Simulation summary

| Compound | Space group | Method | Shortest distance from Cu to its first shell of neighbours [Å] | Longest distance from Cu to its first shell of neighbours [Å] |
|---|---|---|---|---|
| Ag₂CuS₂ | P2₁/c | DFT (PBEsol) | 2.288 | 2.345 |
| Ag₂CuIn₂ | C2/m | r2SCAN meta-GGA | 2.674 | 2.720 |
| CuPtCo₂O₄ | P2/c | r2SCAN meta-GGA | 1.923 | 1.923 |
| Ti2CuAl | P21/m | r2SCAN meta-GGA | 2.505 | 3.026 |
| Cu4BeZnGe2Se6Te2 | Pm | r2SCAN meta-GGA | 2.393 | 2.535 |
| Ca₂Au₂Cu₃ | C2/m | r2SCAN meta-GGA | 2.495 | 3.198 |
| Ag₈Cu | C2/m | r2SCAN meta-GGA | 2.708 | 3.056 |
| Cu2ZnSiS4 | Pc | HSE06 hybrid DFT | 2.310 | 2.378 |